With DFT (r2SCAN), we obtain for PtAl$_2$ (space group Fm-3m) (fluorite-type structure, in biaxial tension in (100), equal strains in the plane, free along its normal) (remark: past the first instability in r2SCAN) a ΔV/V$_0$ at 24% biaxial strain of 32.5 %, a ΔV/V$_0$ at 26% biaxial strain of 36.1 %, a ΔV/V$_0$ at 28% biaxial strain of 39.9 % and a ΔV/V$_0$ at 30% biaxial strain of 43.7 %.
With r²SCAN molecular dynamics, we obtain for the recoil ejection of Cl from the surface of rearranged form of amorphous SiO2 with OH, then modified (added HCl: 2.8 per nm²) (kick along the outward normal to the Cl atom, which has no covalent bonds to the surface and lies 0.25 Å below the highest atom, 1.45 nm² cell at 0 K) (remark: not checked against measurements; it's an ion on the surface but leaves neutral, so this includes moving an electron; may be off, as the trajectory didn't conserve energy well; a learned potential made the glass; from the kinematics of one elastic head-on hit from behind, so not a sputtering threshold) a minimum He projectile energy E$_{min}$ for the threshold recoil of 5.15 eV, a minimum Ne projectile energy E$_{min}$ for the threshold recoil of 2.03 eV, a minimum Ar projectile energy E$_{min}$ for the threshold recoil of 1.88 eV, a minimum Kr projectile energy E$_{min}$ for the threshold recoil of 2.25 eV, a minimum Xe projectile energy E$_{min}$ for the threshold recoil of 2.80 eV and an electron beam energy at the knock-on threshold of 29.5 keV.
Calculations on the gas-phase ion-pair formation e⁻ + PCl2(NiPr2) → PCl(NiPr2)⁺ + Cl⁻ + e⁻ with r²SCAN-D4//ωB97X-D3(BJ) (remark: not checked against measurements) yield a thermodynamic threshold (T = 0 K) of 6.28 eV.
With harmonic transition-state theory on RPBE//rev-vdW-DF2, we obtain for the reaction CH3OH* → CH3* + OH* on Ir(211) precovered with 12.8 F per nm² (1.09 nm² cell) (remark: the barrier may be far too high, as the path may not begin at the reactant's lowest pose) a log10 of the forward rate coefficient in s⁻¹ at 200 °C of -10.4, a log10 of the forward rate coefficient in s⁻¹ at 300 °C of -6.3 and a log10 of the forward rate coefficient in s⁻¹ at 400 °C of -3.4.
With DFT-LDA, we obtain for a bilayer of WSiGeN4 (N-Ge-N-W-N-Si-N from the bottom) on WSiGeN4 (N-Si-N-W-N-Ge-N from the bottom) sliding from AbBcBbA BcCaCcB to AbBcBbA CaAbAaC stacking (sites lettered from the bottom, anions in capitals) (remark: not checked against measurements) a shear DW energy (FK model) of 1.524 eV/nm, a tensile domain-wall energy per unit length in the FK model of 2.580 eV/nm and a width of a tensile domain wall in the Frenkel–Kontorova model of 12.23 nm.
With TASK on r²SCAN geometries, we obtain for ZnSe (F-43m) at a substitutional As doping level of 3.4×10²⁰ cm⁻³ (Se-site dopant fraction x = 1.56%) (periodic array of neutral dopants, at the undoped r2SCAN lattice, no spin-orbit coupling) (remark: not checked against measurements; its carriers are neither clearly free nor bound) a net magnetic moment per dopant of 0.47 μ_B, an As magnetic moment of 0.08 μ_B and a contribution of As's neighbours to the magnetic moment of 0.04 μ_B.
With DFT (PBEsol), we obtain for the band of the bend of SiH bonded to three Si (8 modes per cell) at the reacting site after the step GaCl3(g) → GaCl2* + Cl* (at two bonded surface atoms (bare Si and bare Si)) on otherwise H-terminated Si(110) (1.3 nm² cell) (remark: not checked against measurements; the product may have lower forms) an I$_{IR}$ per cell (E ⊥ surface) of 2.9 km/mol.
With harmonic transition-state theory on optB88-vdW//rev-vdW-DF2, we obtain for decomposition of adsorbed Hf(NH)F to adsorbed HfF and adsorbed NH on Hf/N-terminated HfN(100) (remark: the same calculation in rev-vdW-DF2 missed its lab check on barriers; the saddle has no imaginary mode on a rigid slab) a log10 of the forward rate coefficient in s⁻¹ at 200 °C of -14.4, a log10 of the forward rate coefficient in s⁻¹ at 300 °C of -9.5, a log10 of the forward rate coefficient in s⁻¹ at 400 °C of -6.2 and a base-10 logarithm of the per-site reverse rate constant in s⁻¹ at 300 °C and unit coverages of 9.3.
Calculations on aqueous [NbO(H2PO4)2(OH)(H2O)2] (octahedral, singlet, ligand bound by 2 phosphoryl O, protonated at phosphoryl O ×4; ligand, in any protonation state: phosphate) with B3LYP-D4/C-PCM with 12 explicit outer waters yield a d$_{av}$(Nb–O_phosphoryl) of 1.999 angstrom, an average Nb–O distance to the oxo ligands of 1.756 angstrom, an average Nb–O(hydroxide) bond length of 1.931 angstrom, a d$_{avg}$(Nb–OH₂) of 2.265 angstrom, a no. of H-bonds donated to outer H₂O of 7 and a number of H-bonds accepted by the solute from the outer waters of 7.
Calculations on the exchange reaction C$_2$H$_5$NO$_2$ + [Sb(OH)$_6$]⁻ ⇌ H$_2$O + [Sb(C$_2$H$_4$NO$_2$)(OH)$_5$]⁻ in aq. solution (ligand, in any protonation state: glycinate) with ωB97M-V/SMD//B3LYP-D4 with 12 explicit outer waters (remark: not checked against measurements, and ωB97M-V/SMD's mean absolute error on binding constants is 2.5 log units) yield a decadic logarithm of K$_{eq}$ at 25 °C of -2.9 and a standard free energy of reaction (ΔG°_r, 25 °C) of 16.5 kJ mol⁻¹.
Calculations on GaN(0001) with 0.75 ML F (relative to top-layer Ga) and 7.6 HF nm⁻² adsorbed (1.05 nm² cell) with r²SCAN+rVV10 (remark: a rebuilt layer, which a real surface needn't reach; the polar slab has an unscreened field) yield a q_Ga from Bader analysis before modification, averaged over surface Ga that will bond to 1 added F of 1.76 e, a mean QTAIM (Bader) atomic charge of surface Ga in the modified surface, 1 added F attached of 1.83 e, a ⟨d⟩ before modification (intact back bonds to F and N, surface Ga receiving 1 added F) of 1.973 angstrom and a bond distance averaged over the intact back bonds from surface Ga carrying 1 added F to its F and N neighbors, after modification of 1.985 angstrom.
Calculations on the attack of aqueous F⁻, accompanied by NH$_4$⁺, on SiO$_2$ (modeled by the Si(OSiH$_3$)(OH)$_2$-OH cluster) with rupture of the Si–O bond (3 further explicit waters, etchant at 1 mol/L, its parts already together, associative path) with ωB97M-V/SMD//B3LYP-D4 (remark: this method missed its lab check) yield a contribution of the gas-phase electronic energy to Δ‡G at T = 25 °C of -91.3 kJ mol⁻¹, a continuum solvation correction ΔΔG_solv to the free-energy barrier at 25 °C of 79.9 kJ mol⁻¹, a ZPE correction to the activation free energy at 25 °C of 7.9 kJ mol⁻¹, a thermal enthalpy term in the activation free energy at 25 °C of -1.2 kJ mol⁻¹ and a −TΔS‡ at 25 °C of 57.3 kJ mol⁻¹.
Calculations on an O atom (bonded to 1 Ga and 3 Zn; 2.98 Å from the defect) at an O vacancy holding two H (charge 0; as two H on metals; the missing O was bonded to 2 Ga and 1 Zn; nearest metals Zn at 1.7 Å, Ga at 2.3 Å, Ga at 2.3 Å, Zn at 3.4 Å and Ga at 3.4 Å) in amorphous Ga-Zn oxide (Ga:Zn = 1:2) with LAK on r²SCAN geometries (remark: such values missed their lab check; a learned potential made the glass) yield a ¹⁷O quadrupolar coupling constant C_Q of 2.48 MHz.
With rev-vdW-DF2, we obtain for an ordered monolayer of the alkyne C10H18 (R-C≡CH → RCC* + ½ H2, R = octyl) on pristine Al(111) (remark: this kind of calculation missed its lab check) a molecular areal density of lowest energy per molecule (candidates 3.63, 4.15 and 4.84) of 3.63 molecules/nm².
With transition-state theory with Eckart tunneling on r²SCAN-D4//ωB97X-D3(BJ), we obtain for the gas-phase protolysis Ti(OH)3F + H2O → Ti(OH)4 + HF (remark: the same calculation in ωB97M-V missed its lab check on rates) a log10(k$_∞$/cm³ molecule⁻¹ s⁻¹) at 100 °C of -17.7, a log10(k$_∞$/cm³ molecule⁻¹ s⁻¹) at 200 °C of -16.7, a log10(k$_∞$/cm³ molecule⁻¹ s⁻¹) at 300 °C of -16.1 and a log10(k$_∞$/cm³ molecule⁻¹ s⁻¹) at 400 °C of -15.8.
With optB88-vdW//rev-vdW-DF2, we obtain for the reaction CH3CH(CH3)OH* → CH3CH(CH2)OH* + H* on Ru(0001) precovered with 1.9 chd per nm² (1.59 nm² cell, chd: 1,3-cyclohexadiene) (remark: the same calculation in rev-vdW-DF2 missed its lab check on clean surfaces' barriers; the clean surface's cell may differ in width) a TS energy shift, covered minus clean surface, gas-referenced of 0.21 eV.
With harmonic transition-state theory on rev-vdW-DF2, we obtain for WO$_2$Cl$_2$* → WO$_2$Cl* + Cl* on O-precovered, Si-terminated tetragonal WSi$_2$(112) (12.9 O/nm²) (1.24 nm² cell) (remark: this method missed its lab check on clean surfaces' barriers; the surface itself rearranges; the layer rearranges into a higher form than its reference, and a lower one may exist; may include a further rebuilding of the surface) a base-10 logarithm of the per-site reverse rate constant in s⁻¹ at 300 °C and unit coverages of -5.8.
With optB88-vdW on rev-vdW-DF2 geometries, we obtain for an ordered monolayer of the carboxylic acid C7HF5O2 (R-COOH → RCOO* + H*, R = pentafluorophenyl, H* on a surface anion) on anatase-type TiO$_2$ with a clean exposed (101) plane (3.45 molecules per nm², 2 per cell) (remark: not checked against measurements) a per-molecule reaction energy ΔE$_r$ (from the uncoated surface and gaseous reactant, ΔE$_r$ < 0 favorable) of -2.03 eV.
Calculations on the gas-phase protolysis MoH2(EtCp)2 + HI → MoH(EtCp)2I + H2 with ωB97M-V//ωB97X-D3(BJ) yield an Eckart tunnelling factor κ at 100 °C for the highest TS of 1.3, an Eckart tunnelling factor κ at 200 °C for the highest TS of 1.2, an Eckart tunnelling factor κ at 300 °C for the highest TS of 1.1 and an Eckart tunnelling factor κ at 400 °C for the highest TS of 1.1.
With r²SCAN+rVV10, we obtain for polar orthorhombic (Pca21) HfO$_2$ with In on 6.25% of the cation sites and compensating vacancies on 1.56% of the O sites ((111) film at +2% biaxial strain, one quasi-random Hf30In2O63 cell, uniform polarization reversal through the tetragonal structure) (remark: not checked against measurements; the tetragonal structure is distorted) a ferroelectric switching energy barrier of 50.9 meV per formula unit, an energy of the switched state referenced to the as-built state, dopants staying on the same sites of -6.8 meV per formula unit, a spontaneous polarisation along c, taken as half the switched charge of 45.5 μC cm⁻² and an out-of-plane component of the spontaneous polarization (P$_s$) of 25.9 μC cm⁻².
Calculations on a surface Mo atom (bonded to H and 10 Mo, and to Si of the adsorbate; level with the adsorbate-free surface's top heavy atom; one of 2 alike) beside intact adsorbed SiH2(NMe2)2 on pristine Mo(110) (coverage 0.89 per nm²) with RPBE ΔSCF on r²SCAN+rVV10 geometries (remark: its lab check passed, but had no case like this) yield a Mo 3d5/2 core-level binding energy relative to E$_F$ (calibrated against one experimental peak) of 227.62 eV and a Mo 3d5/2 core-level shift with respect to the substrate line of -0.27 eV.
With optB88-vdW//rev-vdW-DF2, we obtain for Si-terminated TaSi$_2$(10-12) with 15.7 Si per nm² preadsorbed plus adsorbed atomic Cl (1.53 nm² cell) (remark: the same calculation in rev-vdW-DF2 missed its lab check on clean surfaces; the surface itself rearranges; the layer rearranges into a lower form than its reference; an adsorbed state may be short-lived; the layer has a lower arrangement that the search missed; the layer is metastable) an adsorption energy (negative values indicate binding) of -3.75 eV.
With RPBE//r²SCAN+rVV10, we obtain for the etch reaction LiF(s) + en(g) → LiF(en)(g) (en = ethylenediamine) of LiF(s) (space group Fm-3m) (remark: only r2SCAN+rVV10 has a lab check's verdict) an overall reaction energy per removed atom of 1.22 eV.
Calculations on Al(CH3)2Cl adsorbed on Al/Sc-terminated Al3Sc(111) precovered with 3.0 (Cp) per nm² (2.03 nm² cell) with rev-vdW-DF2 (remark: the surface itself rearranges; may include a further rebuilding of the surface) yield a net atoms-in-molecules (AIM) charge of the adsorbate of -0.45 e, an adsorbate-induced work function change of 0.23 eV and a top harmonic vibrational frequency of the adsorbed species of 3052 1/cm.